Simulation summary

SrCaLa2Rh [P4/mmm] was studied in r2SCAN, where its reflectance at 450 nm equals 46 %, its reflectance at 550 nm equals 56 %, its reflectance at 633 nm equals 56 % and its reflectance at 650 nm equals 55 %. rhombohedral Ba2CuSi [R3m, rhombohedral] was studied in r2SCAN+rVV10, where its barium 5p occupation number per atom equals 6.0, its normalized first moment of the occupied Ba 5p projected density of states about E_F equals -14.13 eV, its copper 3d occupation number per atom equals 9.8, its normalized first moment of the occupied Cu 3d projected density of states about E_F equals -3.14 eV, its silicon 3p occupation number per atom equals 4.1 and its normalized first moment of the occupied Si 3p projected density of states about E_F equals -1.89 eV. Within r2SCAN, monoclinic Sr2LaRuO6 [C2/m, monoclinic] is found to have a magnetic moment of 0.0 μ_B/atom. Within r2SCAN, rhombohedral La6CoRh2Ir [R3, rhombohedral] is found to have a D(E_F) of 0.49 per eV per atom. orthorhombic V12PdSi3 [Pmmm, orthorhombic] was studied in r2SCAN, where its D(E_F) equals 1.04 per eV per atom. Within r2SCAN, Zr3Ir7Si4 [C2/m] is found to have a volume per atom of 15 Å^3/atom. Within r2SCAN+rVV10, orthorhombic KTlHgSe2 [Pccm, orthorhombic] is found to have an electron DOS mass m_de of 1.4 m_0, a N_c at 300 K of 4.1e+19 cm⁻³, an energy difference between the first and second conduction bands of 0.17 eV, a valence-band hole effective mass of 1.1 m_0, a hole DOS effective mass of 1.1 m_0 and a N_v at 300 K of 2.9e+19 cm⁻³. monoclinic Co3ZnB2 [C2/m, monoclinic] was studied in r2SCAN, where its average net Bader charge per Co atom equals 0.11 e, its average net Bader charge per Zn atom equals 0.20 e and its average net Bader charge per B atom equals -0.27 e.